- CdSb6S8I4 (space group P-1): r²SCAN+rVV10 C11 32.7 GPa, C12 11.3 GPa, C13 15.8 GPa, C22 45.5 GPa, C23 8.7 GPa, C33 41.7 GPa
- Y2Pt2Sn (space group P4/mbm): r²SCAN C11 151 GPa, C12 91.8 GPa, C13 89.8 GPa, C33 144 GPa, C44 49.5 GPa, C66 45.6 GPa